Simulation summary

transition-state theory on r²SCAN+rVV10 predicts that the reaction Ru(dmbd)(CO)2* + H2 → RuH(CO)2(dmbd·H)* on a-HfO2 (OH coverage 6.7 nm⁻²) after Ru(dmbd)(CO)3(g) → Ru(dmbd)(CO)2(ads) + CO(g) (surface cell area 1.19 nm², p = 10 Pa) (remark: not checked against measurements; one patch of a glass that a learned potential made; the precursor's own reaction is doubtful) has a log10 of the net turnover frequency in s⁻¹ at 150 °C, neglecting competing reactions of -15.3, a log10 of the net turnover frequency in s⁻¹ at 250 °C, neglecting competing reactions of -11.9, a log10 of the net turnover frequency in s⁻¹ at 350 °C, neglecting competing reactions of -9.6 and a log10 of the net turnover frequency in s⁻¹ at 450 °C, neglecting competing reactions of -8.1.
transition-state theory on r²SCAN+rVV10 predicts that the reaction SiH(NMe2)3 → Si(NMe2)3* + H* (SiH(NMe2)3 = tris(dimethylamino)silane) at a full inhibitor layer of butanethiol (bound by BuSH → C4H9S* + ½ H2; 5.7 per nm²) on clean (0001) facet of Ru (surface cell area 1.57 nm², p = 10 Pa) (remark: not checked against measurements; from a constrained structure, not a true saddle; the inhibitors move aside, over an unknown barrier; with estimated vibrations) has a k_B T² d ln k/dT for the reaction from the adsorbed state at 250 °C of 5.76 eV, a log10 of the frequency factor for reaction of the adsorbed molecule in s⁻¹ at 250 °C of 10.4, a decadic logarithm of the rate coefficient in s⁻¹ for reaction out of the adsorbed state at 250 °C of -45.1 and a log10 γ (γ = reaction probability per collision) at 250 °C of -59.3.
transition-state theory on rev-vdW-DF2//r²SCAN+rVV10 gives H2 adsorbed on methylated amorphous SiO2 (a model of SiOCH), with 2.8 Si-CH3 and 1.4 OH per nm², carrying the product of O-H* + Mo(NMe2)4 → O-Mo(NMe2)3* + HNMe2 (surface cell area 1.45 nm², p = 10 Pa) (remark: not checked against measurements; a bond of the adsorbed molecule is much longer than in the gas; one patch of a glass that a learned potential made; the slab may have a lower form) a log10 of the equilibrium fractional coverage by the intact molecule at 250 °C, ignoring reactions of -9.7.
transition-state theory on r²SCAN+rVV10 gives tricarbonyl(trimethylenemethane)ruthenium adsorbed on a full inhibitor layer of 1-octanethiol (bound by OctSH → C8H17S* + ½ H2; 5.6 per nm²), less one molecule per cell, on clean TiN(100) (surface cell area 1.78 nm², p = 10 Pa) (remark: not checked against measurements; its electronic state is in doubt; the reference layer relaxed to a lower form; with estimated vibrations) a log10 of the equilibrium fractional coverage by the intact molecule at 250 °C, ignoring reactions of -10.0.
transition-state theory on optB88-vdW//r²SCAN+rVV10 predicts that bis(ethylcyclopentadienyl)ruthenium adsorbed on a full inhibitor layer of butyl(dimethylamino)dimethylsilane (bound by SiMe2(nBu)(NMe2) → SiC8H20N* + ½ H2; 1.3 per nm²) on bare Cu(111) (1.48 nm² cell, gas at 10 Pa) (remark: not checked against measurements; with estimated vibrations) has a log10 of the equilibrium fractional coverage by the intact molecule at 250 °C, ignoring reactions of -4.6.
r²SCAN+rVV10 predicts that the reaction Mo(C6H6)2 → C12H11Mo* + H* (by C-H scission) at a full inhibitor layer of butanethiol (bound by BuSH → C4H9S* + ½ H2; 6.1 per nm²) on clean (110) facet of W (in-plane cell area 1.48 nm²) (remark: not checked against measurements; from a constrained structure, not a true saddle; the inhibitors move aside, over an unknown barrier) has a reaction barrier from the adsorbed state of 6.62 eV.